Calculated properties

the gas-phase dissociative electron attachment e⁻ + GeMe2Br2 → GeMe2Br + Br⁻ by ωB97M-V//ωB97X-D3(BJ) (remark: not checked against measurements) -> minimum energy thermochemically required for the reaction at 0 K 0.33 eV
the gas-phase dissociative electron attachment e⁻ + Zr(SiH3)4 → Zr(SiH3)3 + SiH3⁻ by PBE0-D3(BJ)//ωB97X-D3(BJ) (remark: not checked against measurements) -> minimum energy thermochemically required for the reaction at 0 K 0.96 eV
the gas-phase dissociative electron attachment e⁻ + GeMe3(CH2Ph) → GeMe2(CH2Ph)⁻ + CH3 by B2GP-PLYP-D3(BJ)//ωB97X-D3(BJ) (remark: not checked against measurements) -> minimum energy thermochemically required for the reaction at 0 K 1.90 eV
gas-phase electron-impact dissociative ionization SiH2ClBr + e⁻ → Br⁺ + SiH2Cl + 2e⁻ by r2SCAN-D4//ωB97X-D3(BJ) (remark: not checked against measurements) -> minimum energy thermochemically required for the reaction at 0 K 15.71 eV
the gas-phase dissociative ionization e⁻ + ZrCl3(NEtMe) → ZrCl2(NEtMe)⁺ (rearranged) + Cl + 2 e⁻ by PBE0-D3(BJ)//ωB97X-D3(BJ) (remark: not checked against measurements) -> minimum energy thermochemically required for the reaction at 0 K 11.53 eV
gas-phase dissociative ionization e⁻ + Pt(acac)2 → Pt(acac)⁺ + acac + 2 e⁻, acac: acetylacetonato by PBE0-D3(BJ)//ωB97X-D3(BJ) (remark: not checked against measurements) -> minimum energy thermochemically required for the reaction at 0 K 11.77 eV
the gas-phase dissociative ionization e⁻ + GaMe(iBu) → Ga(iBu)⁺ + CH3 + 2 e⁻ by B2GP-PLYP-D3(BJ)//ωB97X-D3(BJ) (remark: not checked against measurements) -> minimum energy thermochemically required for the reaction at 0 K 8.59 eV
the gas-phase dissociative electron attachment e⁻ + ZrCl(NMe2) → ZrCl + NMe2⁻ by B2GP-PLYP-D3(BJ)//ωB97X-D3(BJ) (remark: not checked against measurements; a ground state's spin is unsure) -> minimum energy thermochemically required for the reaction at 0 K 3.72 eV
the gas-phase dissociative ionization e⁻ + Mo(Me-amd)2 → Mo(Me-amd)⁺ + Me-amd + 2 e⁻, Me-amd: N,N'-dimethylacetamidinato by r2SCAN-D4//ωB97X-D3(BJ) (remark: not checked against measurements) -> minimum energy thermochemically required for the reaction at 0 K 9.80 eV
gas-phase dipolar dissociation e⁻ + AlCl → Al⁺ + Cl⁻ + e⁻ by ωB97M-V//ωB97X-D3(BJ) (remark: not checked against measurements) -> minimum energy thermochemically required for the reaction at 0 K 7.37 eV
gas-phase dissociative attachment (e + MoO(OH)2 → OH + MoO(OH)⁻) by B2GP-PLYP-D3(BJ)//ωB97X-D3(BJ) (remark: not checked against measurements; a ground state's spin is unsure) -> minimum energy thermochemically required for the reaction at 0 K 3.42 eV
gas-phase electron-impact dissociative ionization MoO2ClI + e⁻ → O⁺ + MoOClI + 2e⁻ by B2GP-PLYP-D3(BJ)//ωB97X-D3(BJ) (remark: not checked against measurements) -> minimum energy thermochemically required for the reaction at 0 K 20.06 eV
VF⁻ formation by electron attachment to gas-phase VOF with loss of a neutral oxygen atom by B2GP-PLYP-D3(BJ)//ωB97X-D3(BJ) (remark: not checked against measurements) -> minimum energy thermochemically required for the reaction at 0 K 5.73 eV
electron-induced dipolar dissociation of gaseous ZrClI into I⁻ and ZrCl⁺ by B2GP-PLYP-D3(BJ)//ωB97X-D3(BJ) (remark: not checked against measurements) -> minimum energy thermochemically required for the reaction at 0 K 7.63 eV
EI fragmentation pathway CrI + e⁻ → Cr⁺ + I + 2e⁻ (gas phase) by B2GP-PLYP-D3(BJ)//ωB97X-D3(BJ) (remark: not checked against measurements; includes a large, rough spin-orbit shift) -> minimum energy thermochemically required for the reaction at 0 K 9.49 eV
the gas-phase dissociative ionization e⁻ + SiH3I → SiH2I⁺ + H + 2 e⁻ by PBE0-D3(BJ)//ωB97X-D3(BJ) (remark: not checked against measurements) -> minimum energy thermochemically required for the reaction at 0 K 11.33 eV
gas-phase electron-impact dissociative ionization Ag(N2) + e⁻ → N2⁺ + Ag + 2e⁻ by PBE0-D3(BJ)//ωB97X-D3(BJ) (remark: not checked against measurements) -> minimum energy thermochemically required for the reaction at 0 K 15.75 eV
gas-phase DEA pathway from CF3OH to the fragment anion OH⁻ and its neutral counterpart CF3, parent molecule: trifluoromethanol by ωB97M-V//ωB97X-D3(BJ) (remark: not checked against measurements) -> minimum energy thermochemically required for the reaction at 0 K 3.20 eV
gas-phase dissociative ionization e⁻ + Se(OH)(OiPr) → Se(OH)⁺ + OiPr + 2 e⁻ by B2GP-PLYP-D3(BJ)//ωB97X-D3(BJ) (remark: not checked against measurements) -> minimum energy thermochemically required for the reaction at 0 K 11.60 eV
gas-phase dissociative attachment (e + HfF2(NH2) → NH2 + HfF2⁻) by CCSD(T)//ωB97X-D3(BJ) (remark: not checked against measurements) -> minimum energy thermochemically required for the reaction at 0 K 3.47 eV
Rh(CO)4 + H⁻ channel of DEA to gaseous RhH(CO)4 by PBE0-D3(BJ)//ωB97X-D3(BJ) (remark: not checked against measurements) -> minimum energy thermochemically required for the reaction at 0 K 2.14 eV
Rh(CO)2⁻ formation by electron attachment to gas-phase RhF(CO)2 with loss of a neutral fluorine atom by r2SCAN-D4//ωB97X-D3(BJ) (remark: not checked against measurements) -> minimum energy thermochemically required for the reaction at 0 K 2.35 eV
gas-phase dissociative electron attachment e⁻ + SiH(NMe2)2 → SiH(NMe2)⁻ + NMe2 by r2SCAN-D4//ωB97X-D3(BJ) (remark: not checked against measurements) -> minimum energy thermochemically required for the reaction at 0 K 1.96 eV
CrOF + O⁻ channel of DEA to gaseous CrO2F by B2GP-PLYP-D3(BJ)//ωB97X-D3(BJ) (remark: not checked against measurements; spin-contaminated) -> minimum energy thermochemically required for the reaction at 0 K 2.28 eV